Computed values

compound	space group	case	theory	remark	result
4H-SiC	#186	point defect Au_Si, most stable geometry for each charge state	r²SCAN	not checked against measurements	lowest of the three principal elastic dipole components, charge +1, Fermi level pinned to the VBM (positive = lattice dilation) 8.0 eV; elastic dipole P_mid (intermediate eigenvalue, positive for outward expansion of the crystal), charge +1, E_F = VBM 11.9 eV; largest principal value of the elastic dipole tensor in charge state +1 with the Fermi level at the VBM (positive for lattice expansion) 15.6 eV
an interstitial H2 molecule in amorphous In-Ga-Zn oxide (In:Ga:Zn = 1:1:2)	-	mean over sites beside voids	r²SCAN + transition-state theory	a learned potential made the glass; not checked against measurements	log10 of the lowest-barrier hop rate per second, H₂ → H on metal + hydroxyl, charge 0, 100 °C 5.7; log10 of the lowest-barrier hop rate per second, H₂ → H on metal + hydroxyl, charge 0, 250 °C 7.4; log10 of the lowest-barrier hop rate per second, H₂ → H on metal + hydroxyl, charge 0, 400 °C 8.4
pristine p(2×2)-reconstructed Si(100) with buckled dimers	-	N atom (bonded to H and 2 C) of intact adsorbed pyrrole, coverage 0.85 × 10¹⁴ cm⁻²	PBEsol ΔSCF on r²SCAN+rVV10 geometries	-	BE(N 1s) relative to E_vac of the surface prior to adsorption (single-line experimental calibration) 403.70 eV
amorphous InGaZnO_x (In/Ga/Zn molar ratio 2/1/1)	-	O atom (bonded to 2 In, 1 Ga and 1 Zn at 1.91 to 2.17 Å), defect-free, melt-quenched sample 2	LAK on r²SCAN geometries	such values missed their lab check; a learned potential made the glass	C_Q(¹⁷O) -3.01 MHz
gaseous (SiH3)2O⁺	-	doublet, cation of: disiloxane	ωB97X-D3(BJ)	-	largest H-Si-O angle (at the central atom) 114 degrees
amorphous Al2O3 with 7.2 F per nm²	-	surface Al atom (bonded to 2 F and O, and to C of the adsorbate; level with the adsorbate-free surface's top heavy atom) beside reacted InMe3 (split into C2H6In (on F) and CH3 (on Al)), coverage 0.90 per nm²	r²SCAN ΔSCF on r²SCAN+rVV10 geometries	its lab check passed, but had no case like this; one small patch, and a learned potential made the glass; the surface is metastable, as it has a lower form; other products may be lower	Al 2p3/2 binding energy shift relative to the substrate peak 0.02 eV; initial-state Al 2p3/2 chemical shift referenced to the substrate signal -0.41 eV; ΔBE_final(Al 2p3/2) vs. substrate peak 0.43 eV
gas-phase silylation Ni(CH2CHCH2)Cp + Si2H6 → Ni(SiH3)Cp + SiH3CH2CHCH2	-	-	PBE0-D3(BJ)//ωB97X-D3(BJ)	not checked against measurements	ΔH‡ (298 K, triplet path, vs. separated reactants) 76.7 kJ/mol
HfO2	Pca21	Se on O's site, on the 4a site with 3 Hf + 1 O neighbours at a mean 2.21 Å	HSE	the host's gap may be too narrow	(4+/2+) thermodynamic transition level above the valence band edge 1.38 eV; (4+/2+) thermodynamic transition level below the conduction band edge 4.70 eV; (2+/0) thermodynamic transition level above the valence band edge 2.07 eV; (2+/0) thermodynamic transition level below the conduction band edge 4.00 eV
adlayer of Cp on N-terminated ε-TaN(10-11)	-	1.12 nm² surface supercell	rev-vdW-DF2	-	eΦ at an adsorbate coverage of 0.9 per nm² 3.82 eV; average Bader charge per adsorbate at a coverage of 0.9 nm⁻² -0.99 e; eΦ at an adsorbate coverage of 1.8 per nm² 3.45 eV; average Bader charge per adsorbate at a coverage of 1.8 nm⁻² -0.74 e; eΦ at an adsorbate coverage of 3.6 per nm² 3.07 eV; average Bader charge per adsorbate at a coverage of 3.6 nm⁻² -0.54 e
wurtzite GaN with La on 25% of the cation sites	-	stress-free, one quasi-random Ga36La12N48 cell	r²SCAN+rVV10	-	average volume per cation 26.68 Å3; axial ratio 1.603; mean dimensionless internal parameter, u 0.3815
hydrogen interstitial defect in a-In-Ga-O, In/Ga = 1/1	-	averaged over samples, Fermi level at E_C, chemical potential from ½H₂	HSE06 (relaxed in HSE06)	a learned potential made the glass; not checked against measurements	site-minimum formation energy, charge +1 -1.11 eV; formation energy at the most stable site in charge state -1 (hydride only at charge -1) 0.86 eV
titanium aluminum carbide (Ti₂AlC)	#194	Ru diffusion via vacancies, occupying the Al lattice site, associated with a missing Al atom	RPBE on r²SCAN geometries	not checked against measurements	impurity–vacancy binding energy (positive if attractive) 0.30 eV
dissociation of adsorbed AlI₃ into adsorbed AlI₂ and I on Cu(111)	-	-	r²SCAN+rVV10//rev-vdW-DF2	this method puts whole depositions too far uphill	energy change of the surface reaction, each species adsorbed on its own -0.01 eV
low-cristobalite SiO₂ (101) facet terminated by single silanols at 4.9/nm²	-	O atom (in C2H6GaO; bonded to H and Ga; accepting an H bond from O) of the adsorbed product of the step O-GaEt2* + H2O → O-GaEt(OH)* + C2H6 (earlier: GaEt3 binds at O-H and loses Et as C2H6), coverage 0.61 × 10¹⁴ cm⁻²	PBEsol ΔSCF on r²SCAN+rVV10 geometries	its lab check passed, but had no case like this; the product may have lower forms	BE(O 1s) relative to E_vac of the surface prior to adsorption (single-line experimental calibration) 537.68 eV; O 1s binding energy shift relative to the substrate peak -0.26 eV
a-HfO₂ on a-Al₂O₃	-	Hf atom (bonded to 7 O at 2.05 to 2.37 Å; 2.9 Å from the defect's centre; 3.1 Å into the amorphous HfO2 from the interface) at an O vacancy (charge +1; spin moment 1 μB; 1.7 Å into the amorphous HfO2 from the interface) in a stack	HSE06 ΔSCF	atoms' shifts narrowly missed their lab check; one small model of the interface; the mean of any spin-split line; includes a wider rearrangement of the stack; the carrier is trapped on other atoms nearby; includes a move of the unpaired electrons, which photoemission may not show; the frozen core made Hf's shifts 21% too large in test molecules	E_B − ⟨E_B⟩ for Hf 4f (average taken inside the amorphous HfO₂ without the defect) 0.26 eV
amorphous InGaZnO_x (In/Ga/Zn molar ratio 3/2/1)	-	In atom (neighbours O at 2.09, 2.09, 2.13, 2.13 and 2.38 Å; nearest metal Ga at 3.03 Å; 2.26 Å from the defect) at an O vacancy (charge +1; the missing O was bonded to 3 In and 1 Ga; nearest metals In at 1.9 Å, In at 2.3 Å, In at 2.5 Å, Ga at 2.8 Å and In at 3.8 Å)	r²SCAN	a learned potential made the glass; it may ionize in a larger cell; this form is never the stable one in HSE06	s-orbital spin population in the atom's PAW sphere 0.019 electrons; p-orbital spin population in the atom's PAW sphere 0.010 electrons; d-orbital spin population in the atom's PAW sphere 0.006 electrons
cleavage of iodine from surface-bound SiBrI, with SiBr and I both staying adsorbed, on TaSi₂(101̄2) terminated by silicon	-	-	optB88-vdW//rev-vdW-DF2	the same calculation in rev-vdW-DF2 missed its lab check	activation barrier relative to the adsorbed reactant 0.03 eV
HF₂⁻-induced splitting of the Si–N bond of the water-solvated silicon nitride cluster SiF₃-NHSiH₃	-	plus 3 explicit H2O, etchant conc. 1 M, proceeding associatively	PBE0-D3(BJ)/SMD//B3LYP-D4	this method missed its lab check; in ωB97M-V/SMD it lies below a neighboring minimum, so is no barrier from that side	Gibbs free energy of the second transition state (H transfer) relative to the separated reactants at 25 °C -9.5 kJ/mol
dissociation of adsorbed CF₃ into adsorbed CF₂ and F on W(110)	-	-	RPBE//rev-vdW-DF2	not checked against measurements	energy change of the surface reaction, each species adsorbed on its own -0.83 eV
indium gallium zinc oxide (InGaZnO₄)	#10	N_O-V_O, Ga and Zn ordered in rows, charge 0, spin 1/2, on the O site with 2 Ga and 2 Zn at a mean 1.99 Å and the O site with 2 Ga and 2 Zn at a mean 2.03 Å, about C1 symmetry, nucleus: Zn with 4 O at 1.96 to 2.17 Å, 3.32 Å from the atom with the most spin	DD-PBE0 on HSE06 geometries	this charge is never the stable one	C_Q(⁶⁷Zn) 33.9 MHz; site spin magnetisation (Voronoi-cell integration) 0.146 electrons
one Ir atom on free-standing monolayer h-BN with a six-atom hole (one ring) whose 6 rim atoms each carry one H	-	where it lands	r²SCAN+rVV10	this method missed its lab check	distance from the sheet's mid-plane 1.64 Å
adlayer of acac on Si-terminated CoSi2(111)	-	1.49 nm² cell, acac: acetylacetonate	r²SCAN+rVV10//rev-vdW-DF2	not checked against measurements; the surface itself rearranges; the thin slab's top layer has slid	integral formation energy per adsorbate at 4.7 nm⁻² coverage, vs. CH₄(g), H₂O(g) and H₂(g) 5.14 eV; integral formation energy per adsorbate at 5.4 nm⁻² coverage, vs. CH₄(g), H₂O(g) and H₂(g) 5.47 eV
gas-phase reaction Zr(OH)3 → Zr(OH)2 + OH	-	-	a collision-limit estimate on PBE0-D3(BJ)	not checked against measurements; a ground state's spin is unsure	log10 of the upper-bound first-order rate constant (s⁻¹) in the high-pressure limit at 200 °C -43.7; log10 of the upper-bound first-order rate constant (s⁻¹) in the high-pressure limit at 300 °C -33.2; log10 of the upper-bound first-order rate constant (s⁻¹) in the high-pressure limit at 400 °C -25.8
I-atom loss on electron ionization of gaseous SiF₂I (products: SiF₂⁺ + I + 2 e⁻)	-	-	B2GP-PLYP-D3(BJ)//ωB97X-D3(BJ)	not checked against measurements	thermodynamic threshold (T = 0 K) 11.83 eV
O vacancy near the interface of HfO₂ on SiO₂ on Si(001)	-	0.2 Å into the Si from interface 4, the lower (001) face of Si against SiO2, at a site bonded to 2 Si	TASK	one site in one model; the same calculation in HSE06 missed its lab check	spacing of the (q/q−1) and (q+1/q) charge transition levels, U_eff = ε(q/q−1) − ε(q+1/q), at q = -1 -1.32 eV
gaseous GaMe2(iBu)	-	name: isobutyldimethylgallium	ωB97M-V//ωB97X-D3(BJ)	not checked against measurements	ionization energy (adiabatic) 8.03 eV
the gas-phase dissociative ionization e⁻ + CrOF → CrO⁺ + F + 2 e⁻	-	-	CCSD(T)//ωB97X-D3(BJ)	not checked against measurements; some of this molecule's thresholds have a large triples correction; spin-contaminated	thermodynamic threshold (T = 0 K) 13.95 eV
beta-Si₃N₄	-	Al_Si-Si_N, charge +2, on the N site with 3 Si at 1.73 Å, atom: Al with 4 N at 1.80 to 2.07 Å, part of the defect	HSE06 ΔSCF on r²SCAN geometries	such values missed their lab check, which had only other elements	Al 2p core-level binding energy shift relative to substitutional Al on the Si site in charge state -1 3.23 eV
freestanding ZrO₂ membrane with (011) faces and 8 cation layers, derived from the monoclinic P21/c polymorph	-	pristine surfaces, ε_biaxial = -1.5%	r²SCAN on r²SCAN+rVV10 geometries	not checked against measurements	surface energy σ (mean of both faces, relative to the equally strained crystal) 1.6 J m-2; energy above the unstrained bulk P21/c phase 479.2 meV per cation; ΔE_bulk of the parent crystal at the same strain vs. the strain-free m-phase (P21/c) 22.3 meV per cation; magnitude of the vacuum-level offset between the two faces 0.00 eV
transformation of HF plus SiH(OH)₂(OSiH₃) into SiH₃(OH) plus SiHF(OH)₂ under aqueous conditions	-	un-ionized molecules at 1 M in pure water, without explicit solvation	ωB97M-V/C-PCM//B3LYP-D4	checked against only a few measurements	ΔG_rxn at 25 °C -28.3 kJ/mol
gaseous TiF4(PMe3)	-	name: tetrafluoro(trimethylphosphine)titanium	B2GP-PLYP-D3(BJ)//ωB97X-D3(BJ)	not checked against measurements	vertical ionization energy 9.65 eV; adiabatic ionization energy (AIE) with the cation as a loose complex of fragments 8.18 eV; electron affinity at the fixed neutral geometry 0.24 eV; EA_ad 1.13 eV; negative-ion vertical detachment energy 1.92 eV
interstitial Ga in amorphous BN with sp²-hybridized bonding	-	cell average, taking the minimum-energy configuration from each cell	DD-PBE0 on r²SCAN geometries	not checked against measurements; the glass is a bond-switching model; charge or spin leaves the guest in some cells; an electronic state is unsure; this method may prefer other sites; a charge between them is left out, as it didn't stay on the guest	(3+/+) thermodynamic transition level above the valence band edge 0.13 eV